First-principles data

HSE06-D3(BJ)//r2SCAN+rVV10 gives the reaction InCp → In* + C5H5* (InCp = (cyclopentadienyl)indium) on a-HfO$_{2}$ with a surface OH coverage of 6.7 per nm² (A = 1.19 nm² per cell) (remark: r2SCAN+rVV10 missed its lab check on barriers; one patch of a glass that a learned potential made) an E$_{a}$ from the adsorbed state of 0.62 eV and a transition-state energy relative to the separated reactants of -0.41 eV.